Computed values

model B of the Si(110)–SiO2 interface with one silicon atom moving along the O–Si⁴⁺–O unit around site 20 (Si–O–Si = 138° and 142°) | HSE06 | formation energy referenced to the atom in crystalline Si 7.49 eV
a-SiO2 model B with B migrating along O-Si(IV)-O around site 1 (Si-O-Si = 117° and 130°) | HSE06 (CP2K, on relaxed structures, arrangements: 3) | formation energy referenced to the atom in crystalline Si 3.07 eV